Simulation summary

HISS predicts that a single oxygen vacancy co-decorated with H and F near the amorphous HfO2/amorphous In2O3 heterointerface (a-In2O3 side of interface 1, d = 0.6 Å) (remark: one site in one model; its depth differs with its charge; not checked against measurements) has a binding energy (positive if bound) relative to a free H atom and a free F atom (Fermi level at the CBM of amorphous In2O3) of 8.27 eV. HSE06 predicts that a single oxygen vacancy co-decorated with H and F near the amorphous Al2O3/amorphous InGaZnO4 heterointerface (a-InGaZnO4 side of interface 1, d = 6.4 Å) (remark: one site in one model; the defect moves or rebonds away from this site; a lower structure may be missing; not checked against measurements) has a binding energy (positive if bound) relative to a free H atom and a free F atom (charge +2 before and after) of 6.75 eV, a binding energy (positive if bound) relative to a free H atom and a free F atom (Fermi level at the VBM of amorphous InGaZnO4) of 6.75 eV, a binding energy (positive if bound) relative to a free H atom and a free F atom (Fermi level at mid-gap of amorphous InGaZnO4) of 6.75 eV and a binding energy (positive if bound) relative to a free H atom and a free F atom (Fermi level at the CBM of amorphous InGaZnO4) of 6.75 eV. r2SCAN gives a single oxygen vacancy co-decorated with H and F near the amorphous SiO2/amorphous InGaZnO4 heterointerface (a-InGaZnO4 side of interface 1, d = 0.8 Å) (remark: one site in one model; a lower structure may be missing; not checked against measurements) a binding energy (positive if bound) relative to a free H atom and a free F atom (charge +2 before and after) of 8.42 eV, a binding energy (positive if bound) relative to a free H atom and a free F atom (Fermi level at the VBM of amorphous InGaZnO4) of 8.42 eV, a binding energy (positive if bound) relative to a free H atom and a free F atom (Fermi level at mid-gap of amorphous InGaZnO4) of 8.42 eV and a binding energy (positive if bound) relative to a free H atom and a free F atom (Fermi level at the CBM of amorphous InGaZnO4) of 8.42 eV. r2SCAN predicts that a single oxygen vacancy co-decorated with H and F near the amorphous Al2O3/amorphous InGaZn4O7 heterointerface (a-Al2O3 side of interface 1, d = 0.1 Å) (remark: one site in one model; a nearby site is lower; a lower state of another sort isn't counted; a lower structure may be missing; not checked against measurements) has a binding energy (positive if bound) relative to a free H atom and a free F atom (charge +2 before and after) of 8.78 eV, a binding energy (positive if bound) relative to a free H atom and a free F atom (Fermi level at the VBM of amorphous InGaZn4O7) of 8.78 eV, a binding energy (positive if bound) relative to a free H atom and a free F atom (Fermi level at mid-gap of amorphous InGaZn4O7) of 8.78 eV and a binding energy (positive if bound) relative to a free H atom and a free F atom (Fermi level at the CBM of amorphous InGaZn4O7) of 8.78 eV. HISS predicts that a single oxygen vacancy co-decorated with H and F near the amorphous HfO2/amorphous InGaZn4O7 heterointerface (a-InGaZn4O7 side of interface 1, d = 0.6 Å) (remark: one site in one model; not checked against measurements) has a binding energy (positive if bound) relative to a free H atom and a free F atom (charge +1 before and after) of 5.92 eV and a binding energy (positive if bound) relative to a free H atom and a free F atom (charge 0 before and after) of 7.87 eV.